{"compound": "pristine (10-10) face of GaN", "system": "ordered monolayer of the alcohol C8H18O (R-OH → RO* + H*, R = octyl, H* on a surface anion), 2.43 molecules per nm², 2 per cell", "method": "rev-vdW-DF2", "remark": "this kind of calculation missed its lab check; such tilts were far too large", "mean tilt of the tails from the surface normal [degrees]": 65}